DFT results

Task: estimate the r2SCAN+SOC result for Rb2TiIBr5 (I4mm, no. 107).
Answer: spin splitting ΔE_VB 0.00 meV and conduction-band spin splitting 0.00 meV

Task: estimate the r2SCAN+SOC result for C3H14N2O11S2U (P-1).
Answer: spin splitting ΔE_VB 0.00 meV, coefficient α of the SOC-induced valence-band spin splitting 0.00 eV Å, conduction-band spin splitting 0.00 meV and linear spin-splitting coefficient of the conduction band 0.00 eV Å

Task: estimate the r2SCAN+SOC result for Ba2SrSnS4 (Imma, no. 74).
Answer: spin splitting ΔE_VB 0.00 meV, coefficient α of the SOC-induced valence-band spin splitting 0.00 eV Å, conduction-band spin splitting 0.00 meV and linear spin-splitting coefficient of the conduction band 0.00 eV Å

Task: estimate the r2SCAN+SOC result for Rb3K2AgF6 (C2/m).
Answer: spin splitting ΔE_VB 0.00 meV, coefficient α of the SOC-induced valence-band spin splitting 0.00 eV Å, conduction-band spin splitting 0.00 meV and linear spin-splitting coefficient of the conduction band 0.00 eV Å

Q: What does r2SCAN+SOC give for Ra2ZrSnO6 (Fm-3m, no. 225)?
A: The spin splitting ΔE_VB is 0.00 meV, the coefficient α of the SOC-induced valence-band spin splitting is 0.00 eV Å, the conduction-band spin splitting is 0.00 meV and the linear spin-splitting coefficient of the conduction band is 0.00 eV Å.

Q: What does r2SCAN+SOC give for GaAsO4 (Cmcm)?
A: The spin splitting ΔE_VB is 0.00 meV, the coefficient α of the SOC-induced valence-band spin splitting is 0.00 eV Å, the conduction-band spin splitting is 0.00 meV and the linear spin-splitting coefficient of the conduction band is 0.00 eV Å.

Task: estimate the r2SCAN+SOC result for TlAlTiO4 (Imm2, no. 44).
Answer: spin splitting ΔE_VB 0.00 meV and conduction-band spin splitting 0.00 meV

Q: What does r2SCAN+SOC give for La2AtBr5 (Pm, no. 6)?
A: The spin splitting ΔE_VB is 2 meV, the coefficient α of the SOC-induced valence-band spin splitting is 0.12 eV Å and the conduction-band spin splitting is 1 meV.

Q: What does r2SCAN+SOC give for C6H8O6 (P21)?
A: The spin splitting ΔE_VB is 0.00 meV and the conduction-band spin splitting is 0.00 meV.

Q: What does r2SCAN+SOC give for CaBi(BF4)F6 (P21/c, no. 14)?
A: The spin splitting ΔE_VB is 0.00 meV, the coefficient α of the SOC-induced valence-band spin splitting is 0.00 eV Å, the conduction-band spin splitting is 0.00 meV and the linear spin-splitting coefficient of the conduction band is 0.00 eV Å.

Q: What does r2SCAN+SOC give for SrCaCl2F2 (P4/nmm, no. 129)?
A: The spin splitting ΔE_VB is 0.00 meV, the coefficient α of the SOC-induced valence-band spin splitting is 0.00 eV Å, the conduction-band spin splitting is 0.00 meV and the linear spin-splitting coefficient of the conduction band is 0.00 eV Å.

Task: estimate the r2SCAN+SOC result for Hg2(HF2)F3 (Cmcm, no. 63).
Answer: spin splitting ΔE_VB 0.00 meV, coefficient α of the SOC-induced valence-band spin splitting 0.00 eV Å, conduction-band spin splitting 0.00 meV and linear spin-splitting coefficient of the conduction band 0.00 eV Å

Q: What does r2SCAN+SOC give for KLiBi2F8 (P-1, no. 2)?
A: The spin splitting ΔE_VB is 0.00 meV, the coefficient α of the SOC-induced valence-band spin splitting is 0.00 eV Å, the conduction-band spin splitting is 0.00 meV and the linear spin-splitting coefficient of the conduction band is 0.00 eV Å.

Q: What does r2SCAN+SOC give for Sr2Sb2S5 (P21/c, no. 14)?
A: The spin splitting ΔE_VB is 0.00 meV, the coefficient α of the SOC-induced valence-band spin splitting is 0.00 eV Å, the conduction-band spin splitting is 0.00 meV and the linear spin-splitting coefficient of the conduction band is 0.00 eV Å.

Q: What does r2SCAN+SOC give for In2H2Te2SO11 (C2/c)?
A: The spin splitting ΔE_VB is 0.00 meV, the coefficient α of the SOC-induced valence-band spin splitting is 0.00 eV Å, the conduction-band spin splitting is 0.00 meV and the linear spin-splitting coefficient of the conduction band is 0.00 eV Å.

Q: What does r2SCAN+SOC give for CaMgSi (F-43m)?
A: The spin splitting ΔE_VB is 1 meV and the conduction-band spin splitting is 0.00 meV.